Simulation summary

oxygen (O) (P4₂/mnm, #136) was studied in HSE06+D3, where its maximum spin magnetic moment on a single atom equals 0.830 Bohr magnetons.
BaLaFe₄O₇ (I-4, #82) was studied in r²SCAN, where its maximum spin magnetic moment on a single atom equals 3.714 Bohr magnetons.
Within HSE06, Cr₄AlN₃ (P6₃/mmc, #194) (fixed Ti₄AlN₃ cell) is found to have a maximum spin magnetic moment on a single atom of 3.028 Bohr magnetons.
Within LC-ωPBE, Cu₂MnHfS₄ (I-42m, #121) (+2% isotropic strain within the (010) plane) is found to have a maximum spin magnetic moment on a single atom of 4.491 Bohr magnetons.
Within HSE06, YUO₄ (P4/mmm, #123) (+2.4% isotropic strain within the (001) plane) is found to have a maximum spin magnetic moment on a single atom of 1.008 Bohr magnetons.
Within HSE06, Cd₂IrO₄ (P2/m, #10) (fixed Mn₂IrO₄ cell) is found to have a maximum spin magnetic moment on a single atom of 0.478 Bohr magnetons.
MnCoPd₂Ni₈ (P-1, #2) (+1.6% isotropic strain within the (001) plane) was studied in r²SCAN, where its maximum spin magnetic moment on a single atom equals 3.832 Bohr magnetons.
CuCoRhF₆ (P312, #149) (parallel spin alignment) was studied in r²SCAN, where its maximum spin magnetic moment on a single atom equals 2.673 Bohr magnetons.
zircon gadolinium vanadate (ε_[001] = -2.4%, uniaxial) was studied in HSEsol, where its maximum spin magnetic moment on a single atom equals 6.850 Bohr magnetons.
NiTiO3 (R3) was studied in GGA-PBEsol (remark: doubtful: the cell isn't fully relaxed), where its maximum spin magnetic moment on a single atom equals 1.505 Bohr magnetons and its E_rel (reference: R32 ordering, 88% unlike pairs) equals 14.78 meV/atom. When NiTiO3 (ilmenite, R-3) is measured, the ordered moment is 2.25 μB (for Ni).
Within r²SCAN, Ag₂Cr₃TaS₈ (R-3m, #166) (parallel spin alignment) is found to have a maximum spin magnetic moment on a single atom of 2.853 Bohr magnetons.
Within LDA, Ru2FeAl (Fm-3m) (spins tetrahedral) is found to have a maximum spin magnetic moment on a single atom of 2.348 Bohr magnetons.
pyrite-type nickel(II) fluoride (parallel spin alignment) was studied in PBEsol+U, where its maximum spin magnetic moment on a single atom equals 1.743 Bohr magnetons. As measured, NiF2 (rutile, P42/mnm) has an ordered moment of 2 μB (for Ni).
SrFeBi₂O₆ (R3, #146) (ε_[0001] = +2%, uniaxial) was studied in HSE06, where its maximum spin magnetic moment on a single atom equals 4.182 Bohr magnetons.
HfVPd10 (C2/m) was studied in r²SCAN (remark: doubtful), where its maximum spin magnetic moment on a single atom equals 0.085 Bohr magnetons and its degree of spin polarisation around EF equals 24.11 %.
Mn3Co4Ge (Cmcm) was studied in r²SCAN, where its maximum spin magnetic moment on a single atom equals 3.192 Bohr magnetons and its energy relative to the ordered I4/mmm structure equals 1.912 meV/atom.
Within HSE06, CsNiO₂ (Cmcm, #63) (alternating spin-up and spin-down (001) planes) is found to have a maximum spin magnetic moment on a single atom of 0.850 Bohr magnetons.
BaFe₄O₇ (P6₃/m, #176) (+2.25% [1-100] uniaxial strain, lateral dimensions fixed) was studied in HSE12 (remark: not the ground state), where its maximum spin magnetic moment on a single atom equals 4.259 Bohr magnetons.
rubidium hexafluoromanganate(IV) (Rb₂MnF₆) (P6₃mc, #186) (FM ordering) was studied in r2SCAN+rVV10, where its maximum spin magnetic moment on a single atom equals 2.781 Bohr magnetons.
Within HSE06, Na₃CrH₆ (C2/m, #12) (-1.5% isotropic strain within the (001) plane) is found to have a maximum spin magnetic moment on a single atom of 2.983 Bohr magnetons, a median of the optical transition energies of 7.843 eV, a strain energy of 1.172 meV/atom and an average in-plane stress (tensile positive) of -1.010 GPa.
Within MGGAC, IrPt4Ag3 (P3m1) (remark: doubtful) is found to have a maximum spin magnetic moment on a single atom of 0.683 Bohr magnetons.
Within r2SCAN+rVV10, ZrCrSb (Pnma, #62) is found to have a maximum spin magnetic moment on a single atom of 3.403 Bohr magnetons.
rhombohedral lanthanum ferrite (ε_[11-20] = +2%, uniaxial) was studied in MS-B86bl, where its maximum spin magnetic moment on a single atom equals 3.892 Bohr magnetons. In experiments on unstrained LaFeO3 (Pnma), the ordered moment is 4.6 μB (for Fe).
Within r²SCAN, KNiSO4 (C2/m) is found to have a maximum spin magnetic moment on a single atom of 1.770 Bohr magnetons.